{"compound": "LiBaAs", "space_group": "P-6m2", "method": "r2SCAN+rVV10", "net magnetization [μB/atom]": 0.00}
{"compound": "tetragonal bismuth chloride oxide", "method": "HSE06+D3", "net magnetization [μB/atom]": 0.00}
{"compound": "ZnSbO2Cl", "space_group": "Cmcm", "method": "r2SCAN+rVV10", "net magnetization [μB/atom]": 0.00}
{"compound": "1T-Gd2CCl2", "method": "r2SCAN+rVV10", "remark": "the magnetic order is undecided", "net magnetization [μB/atom]": 0.00}
{"compound": "RaPdZn", "space_group": "P6_3/mmc", "method": "r²SCAN", "net magnetization [μB/atom]": 0.00}
{"compound": "WSiO5", "space_group": "Cc", "method": "r2SCAN+rVV10", "net magnetization [μB/atom]": 0.00}
{"compound": "Bi2Hg5Si4F36", "space_group": "P-3", "method": "HSE06+D3", "net magnetization [μB/atom]": 0.00}
{"compound": "PbAl2O4 (lead aluminate)", "space_group": "Ama2", "method": "vdW-DF3-opt2", "net magnetization [μB/atom]": 0.00}
{"compound": "Li2CdCl4", "space_group": "Imma", "method": "r²SCAN", "net magnetization [μB/atom]": 0.00}
{"compound": "TbIr2B2", "space_group": "Fddd", "method": "r²SCAN", "remark": "4f moments left out", "net magnetization [μB/atom]": 0.00}
{"compound": "TlBi2CuSe4", "space_group": "R3m", "method": "r²SCAN", "net magnetization [μB/atom]": 0.00}
{"compound": "NaCl-type lanthanum arsenide", "method": "PBE", "net magnetization [μB/atom]": 0.00}
{"compound": "Ir6Sn3B2Sb2", "space_group": "P-62m", "method": "r²SCAN", "net magnetization [μB/atom]": 0.00}
{"compound": "cubic tin dioxide", "space_group": "Pa-3", "method": "r²SCAN", "net magnetization [μB/atom]": 0.00}
{"compound": "cubic Pb2MgTeO6", "method": "r2SCAN+rVV10", "net magnetization [μB/atom]": 0.00}
{"compound": "Cs2HgI4 (cesium tetraiodomercurate)", "space_group": "P2_1/m", "method": "r2SCAN+rVV10", "net magnetization [μB/atom]": 0.00}
{"compound": "Ba2BiSbO6", "space_group": "Fm-3m", "method": "r²SCAN", "net magnetization [μB/atom]": 0.00}
{"compound": "2H-cuprous aluminate", "space_group": "P6_3/mmc", "method": "HSE06", "net magnetization [μB/atom]": 0.00}
{"compound": "CsAs4O6F", "space_group": "P6/mmm", "method": "HSE06+D3", "net magnetization [μB/atom]": 0.00}
{"compound": "BiMoO4Cl", "space_group": "C2/m", "method": "HSE06+D3", "net magnetization [μB/atom]": 0.00}
{"compound": "CsCu2I3", "space_group": "Cmcm", "method": "r2SCAN+rVV10", "net magnetization [μB/atom]": 0.00}
{"compound": "PrPd2H2", "space_group": "P6/mmm", "method": "r²SCAN", "remark": "4f moments left out", "net magnetization [μB/atom]": 0.00}
{"compound": "LaTh3CN3", "space_group": "Pm-3m", "method": "r²SCAN", "net magnetization [μB/atom]": 0.00}
{"compound": "MgTi3Mo2Cu2", "space_group": "P4/mmm", "method": "r²SCAN", "net magnetization [μB/atom]": 0.00}
{"compound": "Hf2Te", "space_group": "I4/mmm", "method": "r2SCAN+rVV10", "net magnetization [μB/atom]": 0.00}
{"compound": "YP2", "space_group": "P21/c", "method": "r2SCAN+rVV10", "net magnetization [μB/atom]": 0.00}
{"compound": "ReGa", "space_group": "P4/nmm", "method": "PBE", "net magnetization [μB/atom]": 0.00}
{"compound": "Li2AcSn", "space_group": "Fm-3m", "method": "r²SCAN", "net magnetization [μB/atom]": 0.00}
{"compound": "DyGa2Te2", "space_group": "P-3m1", "method": "r²SCAN", "remark": "4f moments left out", "net magnetization [μB/atom]": 0.00}
{"compound": "TlSbF6 (thallium hexafluoroantimonate)", "space_group": "R-3", "method": "r²SCAN", "net magnetization [μB/atom]": 0.00}
{"compound": "ScInTe2", "space_group": "P-3m1", "method": "r2SCAN+rVV10", "net magnetization [μB/atom]": 0.00}
{"compound": "LaPtP", "space_group": "P63/mmc", "method": "r²SCAN", "net magnetization [μB/atom]": 0.00}